Calculated properties

## monoclinic gallium orthotantalate(110) surface (space group C2/m), film thickness 3.6 Å
MS-PBEl results
electron affinity: 3.22 eV

## trigonal Be3ZnCd2Se3Te3(10-10) surface (space group P31m), film thickness 12.2 Å
revTPSS results
electron affinity: 3.51 eV

## Na5InO4 (space group Pmmn), (100) surface, 11.0 Å film
GGA-PBEsol results
electron affinity: 2.54 eV

## trigonal ordered Ga0.75Al0.25As(11-20) surface (space group P3m1), film thickness 10.0 Å
r²SCAN results
electron affinity: 3.82 eV

## tetragonal InAl2NP2(100) surface (space group I-4m2), film thickness 3.7 Å
HISS results
electron affinity: 3.40 eV

## In3Ga3Se4Te2 (space group Cm), sheet, 1 layer
HSE06@PBE results
remark: doubtful
electron affinity: 3.86 eV

## monoclinic scandium sesquitelluride(010) surface (space group C2/m), film thickness 12.2 Å
GGA-PBEsol results
electron affinity: 4.42 eV

## orthorhombic SrLaAuSTe2(010) surface (space group Cmcm), film thickness 21.6 Å
PBEsol+D3(BJ) results
electron affinity: 2.73 eV

## orthorhombic germanium(II) oxide (space group Pmn2_1), isolated sheet, 4 layers thick
r²SCAN+rVV10 results
electron affinity: 3.55 eV

## monoclinic GeSiN2O(010) surface (space group Cc), film thickness 5.6 Å
GGA-PBEsol results
electron affinity: 4.43 eV

## rhombohedral Cs5CuBi2(11-20) surface (space group R-3m), film thickness 9.7 Å
HSE results
electron affinity: 2.01 eV

## ullmannite-type IrBiTe(001) surface, film thickness 6.5 Å
HSE12 results
electron affinity: 4.16 eV

## monoclinic lead metastannate(100) surface (space group C2/m), film thickness 12.6 Å
HSE results
electron affinity: 4.14 eV

## tetragonal RbSrCl2Br(101) surface (space group P4/mbm), film thickness 4.7 Å
rMS-RPBEl results
electron affinity: 1.93 eV

## SrZnO2 (space group Pnma), (100) surface, 8.7 Å film
r²SCAN results
remark: doubtful: the cells may differ in a second way, such as a distortion that only some of them made, so their differences needn't come from the stated change
electron affinity: 3.52 eV

## tetragonal GeSi2(110) surface (space group I4_1/amd), hydrogen-terminated film, 6.9 Å thick
WC results
electron affinity: 3.53 eV

## Rb2NaRhBr6, (10-10) surface slab, roughly 13 angstroms thick, using the ordered phase's crystallographic axes, outermost rubidium atoms replaced by potassium
HSE results
electron affinity: 3.41 eV

## PtSSe, isolated sheet
r²SCAN+D3(BJ) results
remark: doubtful
electron affinity: 4.35 eV

## MgPbBr4 (space group P2/m), sheet, 1 layer
rVV10 results
electron affinity: 3.87 eV

## rhombohedral Na2HfI6 (space group R-3), isolated sheet, 3 layers thick
LDA results
electron affinity: 4.39 eV

## NbSe2Cl2 (space group P-1), sheet, 2 layers
LDA results
electron affinity: 4.36 eV

## rhombohedral BeCd2ZnS4(11-20) surface (space group R3m), film thickness 5.8 Å
r²SCAN results
electron affinity: 3.69 eV

## monoclinic Al2Si2O7(010) surface (space group P2_1/c), film thickness 9.3 Å
MS0 results
electron affinity: 3.22 eV

## orthorhombic BiAsSe(110) surface (space group Pnma), film thickness 8.7 Å
HSE results
electron affinity: 3.66 eV

## monoclinic N2SI2 (space group P2_1/c), isolated sheet, 2 layers thick
r²SCAN+D3(BJ) results
electron affinity: 3.85 eV

## orthorhombic ordered GaP0.6Sb0.4(100) surface (space group Imm2), film thickness 8.1 Å
r²SCAN results
electron affinity: 3.97 eV

## rhombohedral Cd3Hg2SeTe4(11-20) surface (space group R3m), film thickness 4.5 Å
PBEsol+D3(BJ) results
electron affinity: 3.46 eV

## rhombohedral ZrBrCl (space group R3m), isolated sheet, 2 layers thick
rVV10 results
remark: doubtful
electron affinity: 3.74 eV

## rhombohedral Ga2Al2N3P(11-20) surface (space group R3m), film thickness 8.2 Å
HISS results
electron affinity: 3.23 eV

## cesium sodium iron chloride double perovskite(110) surface (space group Fm-3m), film thickness 7.3 Å
HISS results
electron affinity: 4.07 eV

## tetragonal InAl2P2As(100) surface (space group I-4m2), film thickness 4.0 Å
HISS results
electron affinity: 3.27 eV

## monoclinic Ca2Zr3O8(100) surface (space group C2/m), film thickness 5.2 Å
HSE results
electron affinity: 0.72 eV